Calculations on a pair of neutral Rb and Te atoms in vacuum (lowest-lying state found, unrestricted orbitals) with scalar-relativistic r2SCAN yield an expectation value of S² (1.3 Å apart) of 0.75, an expectation value of S² (1.4 Å apart) of 0.75, an expectation value of S² (1.5 Å apart) of 0.75, an expectation value of S² (1.6 Å apart) of 0.75, an expectation value of S² (1.8 Å apart) of 0.75 and an expectation value of S² (2 Å apart) of 0.75.

Calculations on an isolated pair of neutral Be and Mo atoms (lowest electronic state found, spin-unrestricted) with scalar-relativistic r2SCAN yield an expectation value of S² (0.8 Å apart) of 2.03, an expectation value of S² (0.9 Å apart) of 2.05, an expectation value of S² (1 Å apart) of 2.08, an expectation value of S² (1.1 Å apart) of 2.15, an expectation value of S² (1.2 Å apart) of 2.32 and an expectation value of S² (1.3 Å apart) of 2.14.